[binary-encounter-Bethe (BEB) theory on Hartree-Fock orbitals with an ωB97M-V threshold] gaseous Fe(C2H4)(CO)4, name: tetracarbonyl(ethylene)iron (remark: not checked against measurements; its ionization threshold is unsure; Hartree-Fock's electronic state may differ from DFT's): k_ion (Maxwellian electrons, kBT = 2 eV) = 3.5e-16 m³/s, k_ion (Maxwellian electrons, kBT = 3 eV) = 2.4e-15 m³/s, k_ion (Maxwellian electrons, kBT = 5 eV) = 1.6e-14 m³/s, k_ion (Maxwellian electrons, kBT = 10 eV) = 9.2e-14 m³/s
[binary-encounter-Bethe (BEB) theory on Hartree-Fock orbitals with an ωB97M-V threshold] gaseous SnMeCl, name: chloro(methyl)tin (remark: not checked against measurements): k_ion (Maxwellian electrons, kBT = 2 eV) = 4.7e-16 m³/s, k_ion (Maxwellian electrons, kBT = 3 eV) = 3.3e-15 m³/s, k_ion (Maxwellian electrons, kBT = 5 eV) = 1.9e-14 m³/s, k_ion (Maxwellian electrons, kBT = 10 eV) = 8.6e-14 m³/s